Calculated properties

Ti2GaN in P63/mmc; r²SCAN; energy below which phonons contribute half of the electrical resistivity at 77 K: 16 meV
Mg4IrCu in I422; r²SCAN; energy below which phonons contribute half of the electrical resistivity at 77 K: 9.8 meV
rhombohedral niobium vanadium carbide (NbV₂C₂) in R-3m; r²SCAN; energy below which phonons contribute half of the electrical resistivity at 77 K: 26 meV
trigonal yttrium hafnium nitride (YHf₂N₃) in P-3m1; r²SCAN; energy below which phonons contribute half of the electrical resistivity at 77 K: 17 meV
rhombohedral vanadium carbide (V₃C₂) in R-3c; r²SCAN; energy below which phonons contribute half of the electrical resistivity at 77 K: 22 meV
orthorhombic lanthanum copper germanide (LaCuGe₂) in Cmcm; r²SCAN; energy below which phonons contribute half of the electrical resistivity at 77 K: 10 meV
cubic Zr-Au-In compound Zr₆AuIn in Pm-3; r²SCAN; energy below which phonons contribute half of the electrical resistivity at 77 K: 14 meV
tetragonal zirconium antimonide (Zr₂Sb) in I4/mmm; PBEsol with spin–orbit coupling; energy below which phonons contribute half of the electrical resistivity at 77 K: 12 meV